Calculated properties

ωB97M-V/SMD//B3LYP-D4 gives the second transition state for H3PO4-assisted hydrolysis of the Si–O bond in the SiO2 cluster model Si(OSiH3)2Cl-OSiH3 in aqueous solution (3 further explicit waters, etchant at 1 mol/L, associative path; at this point: H transfer) a Si-O Wiberg bond order (bond to the leaving group) of 0.61, an intrinsic atomic orbital charge on the central Si of 1.73 e and an intrinsic atomic orbital charge on the leaving O of -1.02 e.

ωB97M-V//ωB97X-D3(BJ) gives gaseous RuO2I (name: iododioxoruthenium) a Ru 4d share of the orbital emptied by vertical ionization of 66 %, a O 2p share of the orbital emptied by vertical ionization of 19 %, a Ru 5s share of the orbital emptied by vertical ionization of 9 %, a I 5p share of the orbital emptied by vertical ionization of 4 % and a root-mean-square radius of the orbital emptied by vertical ionization of 1.3 Å.

PBE0-D3(BJ)//ωB97X-D3(BJ) predicts that gaseous InBr3(SMe2) (name: tribromo(dimethyl sulfide)indium) (remark: not checked against measurements; DFT may falsely share the charge between the ion's pieces) has an adiabatic ionization energy (the cation is in loosely held pieces) of 8.87 eV.

DLPNO-CCSD(T)/CBS//B3LYP-D4 plus ωB97M-V/SMD solvation with no outer waters gives [PbF(H2O)3]⁺(aq) + F⁻(aq) ⇌ [PbF2(H2O)](aq) + 2 H2O (remark: the same calculation in ωB97M-V/SMD missed its lab check; the method's mean absolute error on like measurements is 9.5 log units) a log10 of the binding constant at 25 °C of 16.0.